{"formula": "isolated Cl adatom on W(211)", "xc": "RPBE", "remark": "the same calculation in r2SCAN+rVV10 missed its lab check on barriers", "E_a for hopping along the fast-diffusion direction [eV]": 0.361, "hopping diffusion barrier along the second easiest direction [eV]": 1.056}
{"formula": "titanium diboride (TiB2)", "sg": "P6/mmm", "case": "Au-for-B substitution, chemical-potential range limited by precipitation of the pure elements or by vacancies forming spontaneously, without other compounds as competing phases", "xc": "PBEsol on r2SCAN geometries", "remark": "not checked against measurements; may not be converged with the cell's size", "solution energy of Au under Ti-rich conditions, relative to bulk Au [eV]": 5.15, "solution energy of Au under B-rich conditions, relative to bulk Au [eV]": 6.84}
{"formula": "amorphous SiO_x (x = 1.5) in a supercell of composition Si44O66", "case": "reaction Si-Si + HCl → Si-Cl + H-Si of one molecule with one Si-Si bond, one typical bond, r = 2.37 Å, attacked Si with CN_O = 3 and CN_Si = 1, leaving Si with CN_O = 2 and CN_Si = 2, leaving-atom angles to the bond 99°/109°/117°", "xc": "rev-vdW-DF2 on r2SCAN+rVV10 geometries", "remark": "the same calculation in r2SCAN+rVV10 missed its lab check on reaction energies; the glass is a bond-switching model", "Δ_rE relative to the infinitely separated molecule and glass, negative if exoergic [eV]": -0.44}
{"formula": "the reaction Ir(CH2CHCH2)3* + O* → Ir(CH2CHCH2)2(CH2CCH2)* + OH* on Ir(211) precovered with 7.7 O per nm²", "case": "1.82 nm² cell", "xc": "harmonic transition-state theory on optB88-vdW//rev-vdW-DF2", "remark": "the same calculation in rev-vdW-DF2 missed its lab check on clean surfaces' barriers; the surface itself rearranges; the layer rearranges into a higher form than its reference, and a lower one may exist; may be too fast, as any rise to the separated fragments isn't counted", "log10 of the forward reaction rate per site in s⁻¹ at unit coverages and 200 °C": -0.4, "log10 of the forward reaction rate per site in s⁻¹ at unit coverages and 300 °C": 1.6, "log10 of the forward reaction rate per site in s⁻¹ at unit coverages and 400 °C": 3.0}
{"formula": "near-interface oxygen vacancy in the Al2O3/Ga-terminated GaAs(001) stack", "case": "1.3 Å into the amorphous Al2O3 from interface 2, the lower cation-terminated (001) face of GaAs against Al2O3, at a site bonded to 2 Al + 1 Ga", "xc": "HSE06", "remark": "one site in one model", "net spin polarization N↑ − N↓ in charge state +2 [Bohr magnetons]": 0.00, "shortest Al–Al internuclear distance across the vacancy with defect charge q = +2 [Å]": 3.28}
{"formula": "a-InGaZnO (In:Ga:Zn = 3:2:1)", "case": "O atom (bonded to 3 In and 1 Ga; 2.60 Å from the defect) at an O vacancy holding one H (charge +1; as H on metal; the missing O was bonded to 1 In, 2 Ga and 1 Zn; nearest metals Ga at 1.8 Å, In at 2.0 Å, Ga at 2.6 Å, Zn at 3.1 Å and Ga at 3.2 Å)", "xc": "LAK on r2SCAN geometries", "remark": "such values missed their lab check; a learned potential made the glass", "nuclear quadrupole coupling constant C_Q of ¹⁷O [MHz]": 1.64}
{"formula": "ordered Ga0.125Al0.875N", "sg": "Cm", "case": "Sr-for-Al substitution, ordered alloy, 2a site coordinated by 4 N at an average distance of 1.90 Å, under the growth conditions most favorable for this defect, Δμ_Sr = -1.28 eV and Δμ_Al = -2.23 eV relative to the elemental phases", "xc": "r2SCAN with HSE06 band edges", "remark": "not converged with the cell's size; not checked against measurements", "ΔE_f(q = -1) with the Fermi energy at the VBM [eV]": 6.57, "formation energy ΔE_f with the Fermi level at the center of the bandgap [eV]": 3.95}
{"formula": "amorphous indium gallium oxide with an atomic In:Ga ratio of 1:1", "case": "O atom (bonded to 3 In and 1 Ga; 3.51 Å from the defect) at an O vacancy holding two H (charge +2; as one H on metal and a hydroxyl; the missing O was bonded to 3 Ga; nearest metals Ga at 1.9 Å, Ga at 2.0 Å, Ga at 2.4 Å, In at 3.3 Å and Ga at 3.3 Å)", "xc": "r2SCAN", "remark": "such values missed their lab check; a learned potential made the glass; the sign means little, as η is near 1", "nuclear quadrupole coupling constant C_Q of ¹⁷O [MHz]": 1.40, "quadrupole asymmetry parameter η": 0.95}
{"formula": "amorphous indium gallium oxide with an atomic In:Ga ratio of 3:1", "case": "O atom (bonded to 4 In; 2.83 Å from the defect) at an O vacancy (charge 0; the missing O was bonded to 3 In and 1 Ga; nearest metals In at 1.8 Å, In at 2.0 Å, Ga at 2.1 Å, In at 2.7 Å and Ga at 3.7 Å)", "xc": "r2SCAN", "remark": "such values missed their lab check; a learned potential made the glass; it may ionize in a larger cell", "nuclear quadrupole coupling constant C_Q of ¹⁷O [MHz]": 2.80, "quadrupole asymmetry parameter η": 0.62}
{"formula": "Ru_i in a-SiCN:H ([H] = 39 at.%)", "case": "charge state 0, averaged over cells", "xc": "HSE06 on r2SCAN geometries", "remark": "not checked against measurements; the glass is a bond-switching model; a lower path may be missing", "barrier to diffuse 10 Å from its lowest-energy site [eV]": 2.71}
{"formula": "cleavage of the In–As bond by aqueous OH⁻ in the In(OH)2(H2O)-AsH2 cluster model of InAs", "case": "4 additional explicit water molecules, 1 M etchant, hydrolysis", "xc": "r2SCAN-D4/SMD//B3LYP-D4", "remark": "this method missed its lab check; the metal has fewer neighbors than in many solids, so may react far more easily than its film; the metal may hold too few waters; ωB97M-V's barriers on metals are below measured ones", "ΔG‡ at 25 °C (maximum rise in G from the reactants or any prior minimum) [kJ/mol]": 102.2, "log10 of the Eyring rate constant per bond (s⁻¹) at 25 °C and 1 M etchant": -5.1}
{"formula": "clean GaP(110)", "case": "reaction Zn(C2H5)2(g) → ZnC2H5* + C2H5* (dissociative adsorption; ZnC2H5 goes to the P atom and C2H5 to the Ga atom) at two bonded surface atoms (bare Ga and bare P), 1.25 nm² cell", "xc": "r2SCAN+rVV10", "remark": "this method missed its lab check on barriers; no saddle was found; the barrier from the intact adsorbed state is unknown", "activation barrier from the start of the path [eV]": 0.00}
{"formula": "hydroxylated m-HfO2(001) slab with 7.6 bridge-bonded OH per nm² of surface", "case": "surface Hf atom (bonded to 6 O, and to O of the adsorbate; 1.1 Å below the adsorbate-free surface's top heavy atom) beside the adsorbed product of the step O-H* + Ti(OiPr)4 → O-Ti(OiPr)3* + iPrOH, adsorbed at a surface density of 0.95 × 10¹⁴ per cm²", "xc": "r2SCAN ΔSCF on r2SCAN+rVV10 geometries", "remark": "its lab check passed, but had no case like this; its calibration, in a metal, may not carry over; the product may have lower forms; less sure for a transition metal in a compound", "Hf 4f7/2 core ionization energy (relative to the vacuum level of the surface with no adsorbate, calibrated using one experimental peak) [eV]": 21.26}
{"formula": "Sn substituting for Si at the (011) twin boundary in MnP-type NiSi", "case": "one solute atom per 0.66 nm²", "xc": "RPBE", "remark": "not checked against measurements", "Δ(2γ_int) per solute atom in the Rice-Wang model, solute at its most stable site on either fracture surface (negative = embrittling) [eV]": -1.49}
{"formula": "bare GaAs(110) slab", "case": "etch step CH2F2(g) → CH2F (on 1 As) + F (on 1 Ga) (CH2F2 breaking its C-F bond), simulation cell of 1.35 nm²", "xc": "r2SCAN+rVV10", "remark": "not checked against measurements", "reactant adsorption energy (negative if bound) [eV]": -0.38, "E(product) − E(separated reactants) [eV]": -0.97}
{"formula": "θ-alumina", "case": "Mg–Si defect pair (Mg(Al)–Si(Al)), charge +1, spin 1/2, on the Al site with 4 O at a mean 1.77 Å and the Al site with 6 O at a mean 1.93 Å, about C1 symmetry, nucleus: O with 3 Al at 1.77 to 1.88 Å, 2.6 Å from the atom with the most spin", "xc": "DD-PBE0 on HSE06 geometries", "remark": "HSE06, which gave the structure, may spread the hole too far", "¹⁷O Fermi contact term [MHz]": -14.3, "uniaxial hyperfine constant b of the oxygen-17 nucleus (A∥ = a + 2b) [MHz]": -9.91, "quadrupolar coupling constant χ of oxygen-17 [MHz]": 4.17, "Voronoi spin population of the atom [electrons]": 0.053}
{"formula": "the reaction CFO* → CF* + O* on Ru(0001) precovered with 9.8 O per nm²", "case": "1.02 nm² cell", "xc": "harmonic transition-state theory on optB88-vdW//rev-vdW-DF2", "remark": "the same calculation in rev-vdW-DF2 missed its lab check on clean surfaces' barriers; the barrier may be too high, as the path starts above the reactants' lowest state; the layer rearranges into a higher form than its reference, and a lower one may exist", "200 °C forward rate constant, log10(k/s⁻¹)": -4.6, "300 °C forward rate constant, log10(k/s⁻¹)": -1.5, "400 °C forward rate constant, log10(k/s⁻¹)": 0.7, "base-10 logarithm of the per-site reverse rate constant in s⁻¹ at 300 °C and unit coverages": -0.4}
{"formula": "the reaction Mo((CH3)3CN)2(N(CH3)2)2* → Mo(CH3C(CH2)(CH3)N)((CH3)3CN)(N(CH3)2)2* + H* on Mo/Si-terminated tetragonal MoSi2(110)", "xc": "harmonic transition-state theory on rev-vdW-DF2", "remark": "this method missed its lab check on barriers", "200 °C forward rate constant, log10(k/s⁻¹)": 4.9, "300 °C forward rate constant, log10(k/s⁻¹)": 6.2, "400 °C forward rate constant, log10(k/s⁻¹)": 7.2, "base-10 logarithm of the per-site reverse rate constant in s⁻¹ at 300 °C and unit coverages": 4.8, "log10 of the reactive sticking probability at 300 °C": 0.0}
{"formula": "amorphous In-Zn oxide (In:Zn = 5:1)", "case": "O atom (bonded to 4 In; 2.98 Å from the defect) at an O vacancy holding one H (charge +1; as H on metal; the missing O was bonded to 3 In; nearest metals In at 2.1 Å, In at 2.3 Å, In at 2.4 Å, Zn at 3.1 Å and In at 3.8 Å)", "xc": "LAK on r2SCAN geometries", "remark": "such values missed their lab check; a learned potential made the glass", "nuclear quadrupole coupling constant C_Q of ¹⁷O [MHz]": -2.19}
{"formula": "elementary step AlHF* + * → AlH* + F* on Ni2Al3(10-11) with Al termination", "xc": "optB88-vdW//rev-vdW-DF2", "remark": "the same calculation in rev-vdW-DF2 missed its lab check", "activation energy from the adsorbed reactant [eV]": 0.26}
{"formula": "rutile tin dioxide", "case": "Si-for-Sn substitution, net magnetization 1 μB (q = +1), 0 μB (q = 0)", "xc": "HISS", "remark": "the carrier changes its orbital on the way; such barriers missed their lab check, and real ones can be far lower", "classical electron capture barrier at charge +1 from the configuration coordinate diagram [eV]": 0.40, "Marcus electron-capture barrier, q = +1 [eV]": 0.32, "activation barrier for capture of a hole at charge 0, Marcus model [eV]": 0.02}
{"formula": "titanium monosilicide (TiSi)", "sg": "Pnma", "case": "Zr in solid solution, chemical-potential range limited by precipitation of the pure elements or by vacancies forming spontaneously, without other compounds as competing phases", "xc": "RPBE on r2SCAN geometries", "remark": "the same calculation in r2SCAN missed its lab check", "equilibrium activation energy for diffusion by the Ti vacancy mechanism, relative to its most stable site (Ti-rich limit) [eV]": 6.29, "activation energy for Ti-vacancy-mediated diffusion at equilibrium under Si-rich conditions, referenced to the most stable site [eV]": 4.81}
{"formula": "wurtzite aluminum nitride", "case": "Hf–Li defect pair (Hf(Al)–Li(Al)), charge 0, spin 1/2, about C1 symmetry, nucleus: N with 3 Al at 1.89 to 1.91 Å and 1 Li at 2.26 Å, with the most spin", "xc": "r2SCAN on HSE06 geometries", "¹⁴N nuclear quadrupole coupling constant [MHz]": 5.32, "Voronoi spin population of the atom [electrons]": 0.729}
{"formula": "bare TiN(100)", "case": "surface Ti atom (bonded to 5 N, and to C of the adsorbate; level with the adsorbate-free surface's top heavy atom) beside intact adsorbed CF3, coverage 0.86 per nm²", "xc": "RPBE ΔSCF on r2SCAN+rVV10 geometries", "remark": "its lab check passed, but had no case like this", "E_B(Ti 2p3/2) − E_B(substrate Ti 2p3/2) [eV]": 0.13}